{"compound": "Al2AuHgMg3LiO8", "space_group": "P2/m", "method": "r²SCAN with independent particles and HSE06's gap, at long wavelengths", "Δn(ω→0) in the IPA": 0.152, "static refractive index in the independent-particle approximation": 2.27}
{"compound": "WTiLaCaO6", "space_group": "Pc", "method": "r²SCAN+U with independent particles and r²SCAN+U's gap, at long wavelengths", "Δn(ω→0) in the IPA": 0.030, "static refractive index in the independent-particle approximation": 2.56}